amorphous InGaZnO4 containing an H_i defect, Zn-bound H in charge state 0, bond length 1.66 Å, min. H···O separation 1.96 Å by DFT (r2SCAN) (remark: a learned potential made the glass) → QTAIM charge of H -0.13 e